Compound & Symmetry & Case & Functional & Result \\
\hline
HfIrAl & Pnma & Mössbauer signal from 193Ir nuclei & DFT (r2SCAN) & quadrupole splitting ΔE$_Q$ of Ir 5.13 mm/s; V$_{zz}$(Ir) 28.9 ×10²¹ V/m²; (V$_{xx}$ − V$_{yy}$)/V$_{zz}$ at the Ir site 0.99 \\
Hf$_2$AuC & R-3m & Mössbauer signal from 197Au nuclei & DFT (r2SCAN) & quadrupole splitting ΔE$_Q$ of Au -4.86 mm/s; V$_{zz}$(Au) -45.8 ×10²¹ V/m²; (V$_{xx}$ − V$_{yy}$)/V$_{zz}$ at the Au site 0.00 \\
Y$_3$Mg$_3$Ir$_2$Zn & P-62m & Mössbauer signal from 193Ir nuclei & DFT (r2SCAN) & quadrupole splitting ΔE$_Q$ of Ir 2.31 mm/s; V$_{zz}$(Ir) 15.0 ×10²¹ V/m²; (V$_{xx}$ − V$_{yy}$)/V$_{zz}$ at the Ir site 0.00 \\
Pd14AuZn & Amm2 & 197Au Mössbauer spectrum & DFT (r2SCAN) & quadrupole splitting ΔE$_Q$ of Au 0.90 mm/s; V$_{zz}$(Au) 8.42 ×10²¹ V/m²; (V$_{xx}$ − V$_{yy}$)/V$_{zz}$ at the Au site 0.25 \\
YZrAu & P2$_1$/m & Mössbauer signal from 197Au nuclei & DFT (r2SCAN) & quadrupole splitting ΔE$_Q$ of Au 2.51 mm/s; V$_{zz}$(Au) 23.5 ×10²¹ V/m²; (V$_{xx}$ − V$_{yy}$)/V$_{zz}$ at the Au site 0.20 \\
Sr2AgAuAs2 & P-6m2 & 197Au Mössbauer spectrum & r2SCAN+rVV10 & quadrupole splitting ΔE$_Q$ of Au 4.67 mm/s; V$_{zz}$(Au) 44.1 ×10²¹ V/m²; (V$_{xx}$ − V$_{yy}$)/V$_{zz}$ at the Au site 0.00 \\
Ca4IrAu & C2/c & 193Ir Mössbauer spectrum & DFT (r2SCAN) & quadrupole splitting ΔE$_Q$ of Ir -4.75 mm/s; V$_{zz}$(Ir) -30.7 ×10²¹ V/m²; (V$_{xx}$ − V$_{yy}$)/V$_{zz}$ at the Ir site 0.15 \\
La$_2$Pt$_4$AuGa$_3$ & P-4m2 & Mössbauer signal from 197Au nuclei & DFT (r2SCAN) & quadrupole splitting ΔE$_Q$ of Au -0.28 mm/s; V$_{zz}$(Au) -2.61 ×10²¹ V/m²; (V$_{xx}$ − V$_{yy}$)/V$_{zz}$ at the Au site 0.00 \\
ScMgIr$_2$ & P4/mmm & Mössbauer signal from 193Ir nuclei & DFT (r2SCAN) & quadrupole splitting ΔE$_Q$ of Ir -0.04 mm/s \\
SrAu$_2$F$_8$ & I422 & Mössbauer signal from 197Au nuclei & DFT (r2SCAN) & quadrupole splitting ΔE$_Q$ of Au -2.40 mm/s; V$_{zz}$(Au) -22.7 ×10²¹ V/m²; (V$_{xx}$ − V$_{yy}$)/V$_{zz}$ at the Au site 0.03 \\
CaHfAu$_2$ & P4/mmm & Mössbauer signal from 197Au nuclei & DFT (r2SCAN) & quadrupole splitting ΔE$_Q$ of Au -0.45 mm/s; V$_{zz}$(Au) -4.27 ×10²¹ V/m²; (V$_{xx}$ − V$_{yy}$)/V$_{zz}$ at the Au site 0.00 \\
ScAuGa & P-6m2 & 197Au Mössbauer spectrum & DFT (r2SCAN) & quadrupole splitting ΔE$_Q$ of Au 3.67 mm/s; V$_{zz}$(Au) 34.6 ×10²¹ V/m²; (V$_{xx}$ − V$_{yy}$)/V$_{zz}$ at the Au site 0.00 \\